Simulation summary

## ordered CaMgSi1.5Ge1.5 in Pm
r²SCAN+D3(BJ) results
ΔEf: -0.22 eV/atom

## Cu1 Mg1 O2 in Cmme
DFT-r2SCAN results
longest Cu bond length in the first coordination shell: 2.056 Å